DFT results

Compound; Symmetry; Case; Functional; Remark; Result
trinickel silicide; Pm-3m, #221; sulfur diffusing interstitially; RPBE on rescaled r2SCAN geometries; "not checked against measurements; the small cell strains the interstitial, raising its energy; the small cell strains the saddle, raising its energy; one hop wasn't confirmed by a DFT saddle, so a barrier may be higher"; "3D migration energy barrier Em without zero-point correction 0.42 eV; 3D diffusion barrier with r2SCAN zero-point correction 0.41 eV"
Nb2N; P-31m; C migration by the interstitial mechanism, at rest C takes a site of N and pushes that atom out; r²SCAN; "not checked against measurements; the lowest interstitial has a host atom off its site, which may take a high barrier to reach; in the undisturbed crystal it would dissolve less, bind to vacancies more strongly and perhaps move faster; reaching this path from the most stable site may cost more"; "3D migration energy barrier Em without zero-point correction 3.46 eV; migration energy for three-dimensional diffusion including zero-point energy 3.41 eV"
TiSi2; Cmcm; P migration by the interstitial mechanism, at rest P takes a site of Si and pushes that atom out; r²SCAN; "not checked against measurements; the lowest interstitial has a host atom off its site, which may take a high barrier to reach; in the undisturbed crystal it would dissolve less, bind to vacancies more strongly and perhaps move faster; a lower path may have been missed; reaching this path from the most stable site may cost more"; "3D migration energy barrier Em without zero-point correction 1.49 eV; migration energy for three-dimensional diffusion including zero-point energy 1.49 eV"
Ti2AlN (titanium aluminum nitride); P63/mmc, #194; chlorine diffusing interstitially; r²SCAN; not checked against measurements; "3D migration energy barrier Em without zero-point correction 5.17 eV; migration energy for three-dimensional diffusion including zero-point energy 5.17 eV"